We ran vdW-DF2 on ordered Sn$_{0.2}$Ge$_{0.2}$Si$_{0.6}$ (Imm2) (remark: doubtful) and found that its electron effective mass m* is 0.28 m₀. When H6 Pb1 Pt1 (R$\bar{3}$m) is calculated with r2SCAN meta-GGA, the electron effective mass m* is 0.37 m₀. When Se (Pnnm) is calculated with r²SCAN+D3(BJ), the electron effective mass m* is 0.43 m₀. We ran DFT (PBEsol) on Ag1 Br1 Cu1 I1 (P3m1) and found that its electron effective mass m* is 0.15 m₀. We ran DFT (PBEsol) on rhombohedral KNbO$_3$ (R3m) ([11$\bar{2}$0]–[1$\bar{1}$00] shear strain: +1.5%) and found that its electron effective mass m* is 0.60 m₀. When ZrTiSnS6 (P3m1) is calculated with r²SCAN+rVV10 (remark: doubtful), the electron effective mass m* is 0.95 m₀. When NaZnSeH (R-3m) is calculated with r2SCAN meta-GGA, the electron effective mass m* is 0.21 m₀. When C3H6N8 (P-1) (at 0.5 GPa) is calculated with r²SCAN+D3(BJ) (remark: doubtful), the electron effective mass m* is 4.05 m₀. When Al1 Ga1 Sb5 Sc3 (Imm2) is calculated with r2SCAN meta-GGA, the electron effective mass m* is 0.30 m₀. When chalcopyrite CuGaTe$_2$ is calculated with DFT (PBEsol), the electron effective mass m* is 0.04 m₀. We ran TASK on Br6 C4 (C2/m) (remark: doubtful) and found that its electron effective mass m* is 2.67 m₀. When CuCNS (P63mc) is calculated with WC, the electron effective mass m* is 0.78 m₀. When Ag1 Au2 Cs1 Se2 (C2/m) ((001)-plane biaxial strain: +1.6%) is calculated with DFT-LDA (remark: doubtful), the electron effective mass m* is 0.35 m₀. When hexagonal SrNiO3 (P63/mmc) (-3% uniaxial strain along [1-100]) is calculated with r2SCAN meta-GGA (remark: doubtful), the electron effective mass m* is 1.34 m₀. We ran rMGGAC on Ga2 Se7 Si2 (C2/m) and found that its electron effective mass m* is 0.42 m₀. We ran DFT (PBEsol) on As2 Ga5 N3 (C2) and found that its electron effective mass m* is 0.06 m₀. When C$_4$H$_5$BrAtN$_3$ (P$\bar{1}$) is calculated with rVV10 (remark: doubtful), the electron effective mass m* is 5.02 m₀. When HP1-SiS$_2$ is calculated with N12-SX, the electron effective mass m* is 0.64 m₀. When Cl1 Ge1 H3 (Cmc2$_1$) ((001)-plane biaxial strain: -1%) is calculated with DFT-LDA, the electron effective mass m* is 0.54 m₀. We ran DFT-LDA on Mn2SnSe4 (I-42m) and found that its electron effective mass m* is 0.68 m₀. We ran DFT (PBEsol) on Al4 Sb2 Se1 Sn1 (I$\bar{4}$2m) (remark: doubtful) and found that its electron effective mass m* is 0.11 m₀. When Cs1 O8 Sc1 Se2 (P$\bar{3}$m1) is calculated with r2SCAN meta-GGA, the electron effective mass m* is 0.67 m₀. We ran DFT (PBEsol) on Ge1 Hf1 Mg2 O6 (R3) (uniaxial [0001] strain of +3.6%, laterally clamped) and found that its electron effective mass m* is 0.42 m₀. When Cl6 Pb1 Sr1 (R$\bar{3}$m) is calculated with rVV10, the electron effective mass m* is 0.22 m₀.